At the HSE06 hybrid DFT level, a Si dangling bond (backed by two Si and one O) near the interface of HfO2/SiO2 on Si(001) (0.6 Å into the Si from interface 1, the upper (001) face of Si against SiO2, total charge 0, reaction: Si-H + H′2 → Si-H′ + HH′) (remark: one path at one site in one model; this method missed its lab check) shows an initial state (IS) energy with the noninteracting neutral passivated defect and H2 gas molecule as the reference of 0.57 eV and a ΔE of the final state (reference: passivated site alone at q = 0 and free H2) of 0.15 eV.

At the HSE06+D3(BJ) level, an O dangling bond (backed by one Hf) near the interface of amorphous HfO2 on monolayer WS2 (1.4 Å into the amorphous HfO2 from interface 1, total charge 0, reaction: O-H + H′2 → O-H′ + HH′) (remark: one path at one site in one model; not checked against measurements) shows an initial state (IS) energy with the noninteracting neutral passivated defect and H2 gas molecule as the reference of -0.07 eV, a transition-state energy relative to the isolated neutral passivated site and gas-phase H2 of 1.56 eV and a ΔE of the final state (reference: passivated site alone at q = 0 and free H2) of 0.00 eV.

According to HSE06 hybrid DFT, a Si dangling bond (backed by two C and one N) near the interface of nitrided SiO2 on 4H-SiC(11-20) (0.6 Å into the 4H-SiC from interface 2, total charge 0, reaction: Si-H + H′2 → Si-H′ + HH′) (remark: one path at one site in one model; this method missed its lab check) has an initial state (IS) energy with the noninteracting neutral passivated defect and H2 gas molecule as the reference of 0.73 eV, a transition-state energy relative to the isolated neutral passivated site and gas-phase H2 of 2.83 eV and a ΔE of the final state (reference: passivated site alone at q = 0 and free H2) of 0.19 eV.

According to r2SCAN+rVV10, a three-Ga-backed N dangling-bond trap near Si3N4 on polar-face Al0.25Ga0.75N (0.9 Å into the Al0.25Ga0.75N from interface 2, the N face, (000-1), of Al0.25Ga0.75N against Si3N4, total charge 0, reaction: N-H + H′2 → N-H′ + HH′) (remark: one path at one site in one model; an end point may not be fully relaxed; not checked against measurements) has an initial state (IS) energy with the noninteracting neutral passivated defect and H2 gas molecule as the reference of 0.72 eV.